DFT results

amorphous In-Ga-Zn-O (In:Ga:Zn = 10:1:1), O atom (bonded to 3 In and 1 Ga; 3.67 Å from the defect) at two interstitial H from a split H2 (charge 0; as one H on metal and a hydroxyl; the metals nearest to either H are In at 1.9 Å, In at 2.0 Å, In at 2.5 Å, In at 2.6 Å and In at 2.7 Å) by r²SCAN (remark: such values missed their lab check; a learned potential made the glass) -> ¹⁷O C_Q -2.01 MHz, electric-field-gradient (EFG) asymmetry η 0.65
adsorbate-free RuAl(110), ordered monolayer of the thiol C11H24OS (R-SH → RS* + ½ H2, R = 11-hydroxyundecyl), 3.99 × 10¹⁴ molecules/cm², 1 per cell by r²SCAN+rVV10 on rev-vdW-DF2 geometries (remark: not checked against measurements; r2SCAN+rVV10's magnetism here may be an artefact) -> monolayer formation energy per molecule from the uncoated substrate and the vapor (negative values favorable) -3.27 eV, substrate work function before coating 4.81 eV
β-Si3N4(0001) with 6.0 OH and 6.0 NH per nm², reaction O-H* + AlMe3 → O-AlMe2* + CH4 (first ligand exchange), 1.50 nm² cell by transition-state theory on rev-vdW-DF2//r²SCAN+rVV10 (remark: r2SCAN+rVV10 missed its lab check on barriers) -> log_10 k(400 °C) for barrier crossing by the adsorbed reactant (k in s⁻¹) 9.0
GaN(10-10), with one F on each top Ga and one H on each top N, after replacing 1.0 N per nm² by 3 F each, 0.99 nm² cell by r²SCAN+rVV10 (remark: a rebuilt layer, which a real surface needn't reach; from a provisional projection) -> ⟨ICOHP⟩ of F–Ga bonds, added F bound to 1 Ga -6.85 eV, average F–Ga ICOBI of added F atoms coordinated to 1 Ga 0.66
the reaction SiH2I2* → SiH2I* + I* on Si-terminated C54-TiSi2(111) precovered with 4.4 CH3CH(CH3)O per nm², 1.36 nm² cell by r²SCAN+rVV10//rev-vdW-DF2 (remark: the same calculation in rev-vdW-DF2 missed its lab check on clean surfaces' barriers; the surface itself rearranges; the layer rearranges into a higher form than its reference, and a lower one may exist; the layer has a lower arrangement that the search missed; counts from the reactant's rearranged layer; the top may be too high, as its layer is in a higher form than the reactant's; the search may have missed a lower arrangement of the layer; getting through the layer probably has a higher barrier; no saddle, and the path may rise further) -> proposed-path peak energy vs. separately adsorbed products 1.21 eV
zircon-type HfSiO₄, silicon-site phosphorus next to a vacant silicon site, charge 0, spin 1/2, about C1 symmetry, nucleus: O with 1 O at 1.31 Å and 2 Hf at 2.18 to 2.29 Å, 1.31 Å from the atom with the most spin by PBEsol on HSE06 geometries -> ¹⁷O hyperfine coupling (A_xx + A_yy + A_zz)/3 -10.9 MHz, electron–nuclear dipolar coupling constant T for ¹⁷O (A∥ = A_iso + 2T) -48.3 MHz, quadrupolar coupling constant χ of oxygen-17 -12.8 MHz, site spin magnetisation (Voronoi-cell integration) 0.284 electrons
pristine TiN (100) facet, surface Ti atom (bonded to 5 N, and to P of the adsorbate; 0.1 Å below the adsorbate-free surface's top heavy atom) beside reacted PCl3 (split into Cl2P (on Ti) and Cl (on Ti)), θ = 0.86 nm⁻² by r²SCAN ΔSCF on r²SCAN+rVV10 geometries (remark: its lab check passed, but had no case like this; its calibration, in a metal, may not carry over; other products may be lower) -> binding energy of the Ti 2p3/2 photoemission line (zero at the Fermi level, calibrated using one measured line) 454.78 eV
molybdenum carbide MoC (space group P6̄m2, hexagonal), carbon-site gold by RPBE on r²SCAN geometries (remark: not checked against measurements) -> heat of solution of gold (references: bulk Au, diamond-phase carbon) 8.33 eV